Compound & Space group & System & Theory & Remark & Result \\
\hline
Ca2GaAl & Cmcm & Pb substituting for Ga, 1 in 8 & BEEF-vdW & doubtful: it includes the strain energy of another functional's geometry & substitution energy E$_{sub}$ 0.31 eV \\
Pd5ZnBi & P4/mmm & P substituting for Bi, 1 in 4 & vdW-DF-C09 & - & electronic density of states near the Fermi level (within about 0.4 eV) 0.520 states/eV per atom \\
NbSiSe & P4/nmm & Zn substituting for Si, 1 out of 8 & MGGAC & - & electronic density of states near the Fermi level (within about 0.4 eV) 0.365 states/eV per atom \\
TiNb & - & (110) film, about 14 Å thick & LDA & - & workfunction 4.23 eV \\
CaScAu4 & P4/mmm & - & GGA-PBEsol & without LO-TO splitting & highest phonon wavenumber at q = 0 (without LO–TO splitting) 232 cm⁻¹ \\
dilithium cuprate (Li$_{2}$CuO$_{2}$) & C2/m & Cd substituting for Li, 1 out of 12 & PBEsol+U & doubtful: the moment doesn't fit the electron count, so bands are partly filled on this k-mesh & net μ$_{spin}$ per cell 4.325 μB; largest local magnetic moment (spin contribution) 0.586 μB \\
CuBaSi & P4/nmm & (100) surface, 6.2 Å slab & r²SCAN & - & average nearest-neighbour interatomic distance 2.636 Å; height difference between the highest and lowest nuclei in the film 5.166 Å; closest atom–atom distance 2.402 Å \\
Ag$_{2}$RhSr$_{4}$ & C2/m & (110) surface, 13.2 Å slab & r²SCAN & - & electronic density of states near the Fermi level (within about 0.2 eV) 0.639 states/eV per atom \\